First-principles data

WTaSeTe3 [Pm] by PBEsol → average DOS within approximately ±0.4 eV of the Fermi level 0.418 states/eV per atom
Si2GeSn [R3m] by PBE → average DOS within approximately ±0.4 eV of the Fermi level 0.092 states/eV per atom
ThAl3 [P6_3/mmc] by r2SCAN+SOC → average DOS within approximately ±0.4 eV of the Fermi level 0.448 states/eV per atom
Fe2Ni [I4/mmm], neutral Fe vacancy defect (v_Fe), 27-atom supercell by PBE → average DOS within approximately ±0.4 eV of the Fermi level 0.912 states/eV per atom, spin polarization near the Fermi level -36.25 %, net spin magnetization integrated over the cell 49.44 Bohr magnetons, largest single-site spin moment (m_max) 2.758 Bohr magnetons
Nb4C4N [Cm] by PBE → average DOS within approximately ±0.4 eV of the Fermi level 0.323 states/eV per atom, mixing enthalpy with respect to I4/m Nb4N5 and I4/m Nb4C5 -9.635 meV/atom
TaNbN2 [Pmm2], C substitutional on N (C_N) (next to 4 Nb and 2 Ta), 25% C-doped by LDA → average DOS within approximately ±0.4 eV of the Fermi level 0.337 states/eV per atom
Ni3Fe [I4/mmm] by PBEsol → average DOS within approximately ±0.4 eV of the Fermi level 0.979 states/eV per atom, spin polarization near the Fermi level -53.59 %, largest single-site spin moment (m_max) 2.754 Bohr magnetons [experimental value: Ni3Fe (phase not stated): ordered moment = 2.91 μB (for Fe)]
A15 Nb3Pt [Pm-3n] by r²SCAN (remark: doubtful) → average DOS within approximately ±0.4 eV of the Fermi level 0.972 states/eV per atom
TiVMnFe [P4mm] by PBE → average DOS within approximately ±0.4 eV of the Fermi level 0.491 states/eV per atom
MgCu2-type SrAl2 [Fd-3m], neutral Sr vacancy, 24-atom cell by BLYP → average DOS within approximately ±0.4 eV of the Fermi level 0.543 states/eV per atom
Pt2PbO4 [P-1], N substituting for O (site 4 of 4), 12.5% N by PBEsol → average DOS within approximately ±0.4 eV of the Fermi level 0.343 states/eV per atom
CsO2 [I4/mmm], under -2% of biaxial strain in the (001) plane by LDA → average DOS within approximately ±0.4 eV of the Fermi level 1.407 states/eV per atom